Calculated properties

## wurtzite-type Al<sub>0.67</sub>Sc<sub>0.33</sub>N with yttrium substituted on 16.7% of the cation sites, biaxially strained (-3%) (0001) film, single Al<sub>24</sub>Sc<sub>16</sub>Y<sub>8</sub>N<sub>48</sub> SQS, coherent polarization reversal through the layered hexagonal phase
r2SCAN+rVV10 results
remark: this method missed its lab check; real films switch at far lower fields
intrinsic coercive field from the maximum slope of the switching path, forward: 46.2 MV/cm
E<sub>c</sub> (intrinsic, max. path slope, backward): 45.5 MV/cm

## the reaction CH3CH2I* → C2H5* + I* on Ru(0001) precovered with 2.0 CH2CHCHCH2 per nm², 1.02 nm² cell
rev-vdW-DF2 results
remark: this method missed its lab check on clean surfaces' barriers; the barrier may be too low, as DFT didn't follow the whole path
activation energy from the adsorbed reactant: 0.21 eV
reverse activation barrier from the separately adsorbed products: 1.87 eV